* transfer of one nitrogen atom from adsorbed MoN(CO)2 to the Mo/N-terminated β-Mo2N(001) surface to leave adsorbed Mo(CO)2: rev-vdW-DF2 (remark: this method puts whole depositions too far uphill; the surface itself rearranges) energy of reaction with all species adsorbed separately -0.56 eV
* reaction Ti(N(CH3)2)4* → Ti(N(CH3)2)3* + N(CH3)2* on Al-terminated γ-TiAl(110): RPBE//rev-vdW-DF2 (remark: this method puts whole depositions too far uphill) energy of reaction with all species adsorbed separately -1.14 eV
* first intermediate in the aqueous cleavage of the B-O bond of B(OH)2-OSi(OH)3 (a cluster model of borosilicate glass) by HF, 3 further explicit waters, etchant at 1 mol/L, associative path; at this point: adduct: ωB97M-V/SMD//B3LYP-D4 B–O(leaving group) Wiberg bond index 0.78, net atomic charge of the boron centre from intrinsic atomic orbitals 0.96 e, IAO charge on the leaving O -0.91 e, B–F Wiberg index for the newly created bond 0.70
* the aqueous cleavage of the Si-O bond of Si(OH)3-OH by two HF, 3 further explicit waters, etchant at 1 mol/L, its parts already together, associative path: ωB97M-V/SMD//B3LYP-D4 (remark: this method missed its lab check) electronic energy of the entrance-channel complex relative to the separated-reactant asymptote -40.5 kJ/mol, relative electronic energy of TS1 (Si–F formation and H transfer, separated reactants set to zero) -15.3 kJ/mol, relative electronic energy of the first intermediate (adduct, separated reactants = 0) -34.1 kJ/mol, electronic energy of the transition state involving 3 hydrogen transfers (TS2) referenced to the infinitely separated reactants -29.1 kJ/mol, electronic energy of the second intermediate (adduct) relative to the isolated reactants -54.2 kJ/mol, relative electronic energy of TS3 (Si-O scission, separated reactants set to zero) -44.1 kJ/mol
* orthorhombic SrNiIn4 intermetallic (Cmcm), DFT-r2SCAN optimised structure, a0 < c0 < b0: r2SCAN with spin–orbit coupling + Boltzmann transport with a constant mean free path (remark: not checked against measurements) [ρ(B) − ρ(0)]/ρ(0) (orbital, B ⊥ J, mean of three axes, Bλ = 100 T nm) 4.5 %, [ρ(B) − ρ(0)]/ρ(0) (orbital, B ⊥ J, mean of three axes, Bλ = 1000 T nm) 87 %, orbital Δρ/ρ (B ∥ I, three-axis average, Bℓ = 100 T nm) 1.4 %, orbital Δρ/ρ (B ∥ I, three-axis average, Bℓ = 1000 T nm) 20 %
* monoclinic Al8Mo3 intermetallic (C2/m), off-center Cl_Mo, Wyckoff position 2a of Mo, monoclinic cell with β = 101°: LAK + defect scattering theory (remark: not checked against measurements; only the initial slope, as a whole at.% may add far less; may not be converged with the cell's size) Δρ0,avg/c in the dilute limit 4950 μΩ cm per at.%
* the gas-phase reaction TiH4 + NH3 → TiH3(NH2) + H2: r2SCAN-D4//PBE0-D3(BJ) (remark: not checked against measurements) 298 K reaction enthalpy -142.6 kJ/mol
* clean tungsten (110) surface, HfCl4 adsorbed on a full inhibitor layer of benzotriazole (bound by benzotriazole → C6H5N3*; 2.0 per nm²), less one molecule per cell,, simulation cell cross-section 1.48 nm²: rev-vdW-DF2//r2SCAN+rVV10 (remark: not checked against measurements) E_ads of the molecule (negative = bound) -2.88 eV
* NH3 adlayer on the Pt(111) surface, cell cross-section 1.29 nm^2: RPBE//rev-vdW-DF2 (remark: at best metastable in rev-vdW-DF2) average E_ads at 6.2 adsorbates/nm², negative for exothermic adsorption 0.06 eV
* the reaction Ru(Cp)* → Ru* + (Cp)* on Ru(10-15): r2SCAN+rVV10//rev-vdW-DF2 (remark: this method puts whole depositions too far uphill) energy of reaction with all species adsorbed separately 0.33 eV
* cyclo-[CH2CHCHCHCHCH] on Al-terminated RuAl(100): optB88-vdW//rev-vdW-DF2 (remark: the same calculation in rev-vdW-DF2 missed its lab check) formation energy w.r.t. CH4(g) + H2(g) 4.99 eV
* hydroxylated α-cristobalite SiO2(101) (single silanols, 4.9 OH/nm²), band of the bend of CH bonded to two C and Ru (mixed with the C-C stretch of CH bonded to two C and Ru; the 3rd highest in wavenumber of 5 such; 2 modes per cell) at the reacting site after the step O-H* + Ru(EtCp)(dmpd) → O-Ru(EtCp)* + Hdmpd (dmpd = 2,4-dimethylpentadienyl), supercell cross-section 1.6 nm²: PBEsol (remark: such values missed their lab check in r2SCAN+rVV10; the product may have lower forms) mean harmonic wavenumber weighted by IR intensity 1178 cm⁻¹
* MnP-type nickel monosilicide, migration of the Al_Ni–V_Ni pair, path: the lowest for long-range travel along one line: PBEsol (remark: a rival form or path lies close; it may have changed its form; not checked against measurements) Em at -2% biaxial (001) in-plane strain 2.736 eV
* the gas-phase ion-pair formation e⁻ + Al(tBu)3 → Al(tBu)2⁻ + tBu⁺ + e⁻: B2GP-PLYP-D3(BJ)//ωB97X-D3(BJ) (remark: not checked against measurements) thermodynamic threshold energy at 0 K 8.47 eV
* AlN(10-10), with one NH2 on each top Al and one H on each top N, band of the bend of NH bonded to three Al (the lower in wavenumber of 2 such; 2 modes per cell) at the reacting site before the step N-H* + SiMe3(NMe2) → N-SiMe3* + HNMe2, 0.9 nm² cell: PBEsol mean harmonic wavenumber weighted by IR intensity 935 cm⁻¹
* gas-phase negative ion formation via e⁻ + BOCl2 → BCl2 + O⁻: PBE0-D3(BJ)//ωB97X-D3(BJ) (remark: not checked against measurements) thermodynamic threshold energy at 0 K 4.40 eV